DFT results

α-cristobalite SiO2(101) with 4.9 F per nm², then modified (O replaced by 2 F: 3.7 per nm²), recoil ejection of SiF3 from the surface, kick along the outward normal to the group SiF3 as a whole, which has 1 Si-O bond to the surface and whose Si lies 1.02 Å below the highest atom, 1.63 nm² cell at 0 K, one trajectory after a recoil of 10.96 eV, the departing fragment being the kicked atoms with any ligands that hung on them, less any that have broken away / r²SCAN molecular dynamics / rise of the departing fragment (at 192.45 fs) 3.51 Å / rise of the departing fragment (at 240.45 fs) 4.01 Å